According to r²SCAN on HSE06 geometries, Ge on Al's site next to Hf on Al's site in α-Al2O3 (R-3c) (charge -1, spin 1/2, about C3 symmetry, nucleus: Al with 6 O at 1.86 to 1.99 Å, 3.33 Å from the atom with the most spin) (remark: the isotropic part lacks core polarization) has a ²⁷Al isotropic hyperfine coupling constant of -3.77 MHz and a ²⁷Al anisotropic hyperfine constant b (A∥ = a + 2b) of 0.89 MHz.